Calculations on Ag3Al5 (space group P-6m2) with r²SCAN yield an average volume per atom of 16.4 Å³ per atom.

With HISS, we obtain for Y6BiO12 (space group No. 148) (uniaxial strain ε = -1.6% along [0001]) an average volume per atom of 13.6 Å³ per atom.